DFT results

At the ωB97M-V//ωB97X-D3(BJ) level, gaseous Re(O)Me (name: methyloxorhenium) shows a Re 5d share of the orbital emptied by vertical ionization of 55 %, a Re 6s share of the orbital emptied by vertical ionization of 39 % and a root-mean-square radius of the orbital emptied by vertical ionization of 1.5 Å.